Calculated properties

* SiC in P63mc, Ga on Si's site at the C core of the basal 90° Shockley partial, 4H polytype, Burgers vector 1/3⟨1-100⟩, line along ⟨11-20⟩, glide plane (0001), core structure: glide set, with the single-period reconstruction, one defect per 12.3 Å of line: r2SCAN (remark: not checked against measurements) transition level above the bulk valence band (0/-1, in the bulk) 0.13 eV
* GaAs in F-43m, O on As's site at the Ga core of the Frank partial of vacancy type, Burgers vector 1/3⟨111⟩, line along ⟨110⟩, fault plane (111), lowest core structure found, one defect per 16.0 Å of line: r2SCAN (remark: not checked against measurements; includes the potential of a charged line, which depends on the cell) transition level above the bulk valence band (+1/-1, at the core) 0.48 eV